First-principles data

GGA-PBEsol run on manganese palladium nickel antimonide (Mn2PdNiSb2) (space group R3m), (0001) biaxial strain, ε = -1% finished: volume = 18 Å³/atom